Computed values

KO(110) (Cmce), film 4.8 angstroms in thickness by r2SCAN+D3(BJ)-ATM => ionization potential 2.29 eV
MgTe2 (Pnnm), (010) surface, 17.6 Å film by LDA => ionization potential 4.91 eV
Rb2ZrCl4Br2(101) (I4/m), film 11.9 angstroms in thickness by HSE => ionization potential 7.54 eV
CaTlBr3 (P21/m), 2D slab, 1-layer by r2SCAN+rVV10 => ionization potential 6.73 eV
BaAgP(11-20) (P63/mmc), film 11.1 angstroms in thickness by MGGAC => ionization potential 3.52 eV
AuGaSe2 (Pna21), (100) surface, 10.1 Å film by LDA => ionization potential 5.59 eV
Pb2O3(001) (P21/c), film 10.8 angstroms in thickness by GGA-PBEsol => ionization potential 5.65 eV
RbCaCl3 (I4/mcm), (100) surface, 3.7 Å film by GGA-PBEsol => ionization potential 6.66 eV
Cd2OSe(110) (Cmc21), film 10.8 angstroms in thickness by N12 (remark: doubtful: the cells may differ in a second way, such as a distortion that only some of them made, so their differences needn't come from the stated change) => ionization potential 5.30 eV
CsAsH(010) (C2/m), film 8.5 angstroms in thickness by HSE => ionization potential 2.83 eV
Nb2Te3(010) (P21/m), film 3.6 angstroms in thickness by HSE12s (remark: doubtful: this k-mesh is coarse for a metal) => ionization potential 4.91 eV
Ba2CdBi2(100) (Cmc21), film 10.0 angstroms in thickness by r2SCAN+rVV10 => ionization potential 3.64 eV
InAl3Sb4 (Cm), (010) surface, 6.6 Å film by HSE => ionization potential 5.23 eV
AgHS (Aem2), 2D slab, 2 layers thick by r2SCAN+D3(BJ) => ionization potential 5.47 eV
RbLi2F3(100) (I4/mmm), film 3.9 angstroms in thickness by optPBE-vdW => ionization potential 7.04 eV
RbNaSe(100) (P4/nmm), film 7.2 angstroms in thickness by PBEsol+D3(BJ) => ionization potential 3.80 eV